Formula & Space group & Theory & Remark & Enthalpy of mixing ΔH_mix from the P4/mmm end members LaPd6Sb and LaPt6Sb [meV/atom] \\
\hline
La2Pd5Pt7Sb2 & Fmm2 & MS1 & doubtful: it includes the strain energy of another functional's geometry & -21.39 \\